DFT results

vanadium monoxide [P63/mmc, no. 194], temperature: 300 by r2SCAN+U (remark: without scattering by spins) -> lattice thermal conductivity along the most conductive direction at 300 K (BTE, r2SCAN+U) 60.75 W/m-K, average lattice thermal conductivity of the isotopically pure crystal at 300 K (BTE, r2SCAN+U) 57.42 W/m-K, a-axis lattice thermal conductivity κ_lat at 300 K (r2SCAN+U, phonon BTE) 55.70 W/m-K, lattice thermal conductivity along the b axis at 300 K (BTE, r2SCAN+U) 55.70 W/m-K, κph ∥ c (300 K, BTE, r2SCAN with Hubbard U) 60.75 W/m-K
Cu5(AsO4)3 [C2/c], temperature: 300 by r2SCAN+U (remark: without scattering by spins) -> lattice thermal conductivity along the most conductive direction at 300 K (BTE, r2SCAN+U) 3.00 W/m-K, average lattice thermal conductivity of the isotopically pure crystal at 300 K (BTE, r2SCAN+U) 2.03 W/m-K, a-axis lattice thermal conductivity κ_lat at 300 K (r2SCAN+U, phonon BTE) 2.43 W/m-K, lattice thermal conductivity along the b axis at 300 K (BTE, r2SCAN+U) 2.15 W/m-K, κph ∥ c (300 K, BTE, r2SCAN with Hubbard U) 0.95 W/m-K
Lu2CrSbO7 [Imma, no. 74], temperature: 300 by r2SCAN+U (remark: without scattering by spins) -> lattice thermal conductivity along the most conductive direction at 300 K (BTE, r2SCAN+U) 2.36 W/m-K, average lattice thermal conductivity of the isotopically pure crystal at 300 K (BTE, r2SCAN+U) 2.13 W/m-K, a-axis lattice thermal conductivity κ_lat at 300 K (r2SCAN+U, phonon BTE) 2.36 W/m-K, lattice thermal conductivity along the b axis at 300 K (BTE, r2SCAN+U) 2.05 W/m-K, κph ∥ c (300 K, BTE, r2SCAN with Hubbard U) 1.98 W/m-K
MgCo2MnO6 [R3, no. 146], temperature: 300 by r2SCAN+U (remark: without scattering by spins) -> lattice thermal conductivity along the most conductive direction at 300 K (BTE, r2SCAN+U) 34.65 W/m-K, average lattice thermal conductivity of the isotopically pure crystal at 300 K (BTE, r2SCAN+U) 33.41 W/m-K, a-axis lattice thermal conductivity κ_lat at 300 K (r2SCAN+U, phonon BTE) 32.40 W/m-K, lattice thermal conductivity along the b axis at 300 K (BTE, r2SCAN+U) 32.40 W/m-K, κph ∥ c (300 K, BTE, r2SCAN with Hubbard U) 34.65 W/m-K
nickel metasilicate [R-3, no. 148], temperature: 300 by r2SCAN+U (remark: without scattering by spins) -> lattice thermal conductivity along the most conductive direction at 300 K (BTE, r2SCAN+U) 24.27 W/m-K, average lattice thermal conductivity of the isotopically pure crystal at 300 K (BTE, r2SCAN+U) 23.82 W/m-K, a-axis lattice thermal conductivity κ_lat at 300 K (r2SCAN+U, phonon BTE) 24.27 W/m-K, lattice thermal conductivity along the b axis at 300 K (BTE, r2SCAN+U) 24.27 W/m-K, κph ∥ c (300 K, BTE, r2SCAN with Hubbard U) 21.37 W/m-K
MgNiO2 [R-3m, no. 166], temperature: 300, grain: 20 by r2SCAN+U (remark: without scattering by spins) -> lattice thermal conductivity along the most conductive direction at 300 K (BTE, r2SCAN+U) 27.35 W/m-K, average lattice thermal conductivity of the isotopically pure crystal at 300 K (BTE, r2SCAN+U) 27.36 W/m-K, a-axis lattice thermal conductivity κ_lat at 300 K (r2SCAN+U, phonon BTE) 27.35 W/m-K, lattice thermal conductivity along the b axis at 300 K (BTE, r2SCAN+U) 27.35 W/m-K, κph ∥ c (300 K, BTE, r2SCAN with Hubbard U) 22.66 W/m-K
CaThV2O8 [I-4, no. 82], temperature: 300 by r2SCAN+U -> lattice thermal conductivity along the most conductive direction at 300 K (BTE, r2SCAN+U) 4.40 W/m-K, average lattice thermal conductivity of the isotopically pure crystal at 300 K (BTE, r2SCAN+U) 4.07 W/m-K, 4-phonon to total scattering rate ratio τ_4ph⁻¹/τ_tot⁻¹ for heat-carrying modes (phonon BTE, r2SCAN+U, 300 K) 3.5 %, mean free path at which the normalized cumulative κph reaches 0.5 at 300 K in r²SCAN+U BTE calculations 28.5 nm, a-axis lattice thermal conductivity κ_lat at 300 K (r2SCAN+U, phonon BTE) 4.40 W/m-K, lattice thermal conductivity along the b axis at 300 K (BTE, r2SCAN+U) 4.40 W/m-K
calcite-type chromium borate, temperature: 300 by r2SCAN+U (remark: without scattering by spins) -> lattice thermal conductivity along the most conductive direction at 300 K (BTE, r2SCAN+U) 50.98 W/m-K, average lattice thermal conductivity of the isotopically pure crystal at 300 K (BTE, r2SCAN+U) 50.56 W/m-K, a-axis lattice thermal conductivity κ_lat at 300 K (r2SCAN+U, phonon BTE) 50.98 W/m-K, lattice thermal conductivity along the b axis at 300 K (BTE, r2SCAN+U) 50.98 W/m-K, κph ∥ c (300 K, BTE, r2SCAN with Hubbard U) 46.41 W/m-K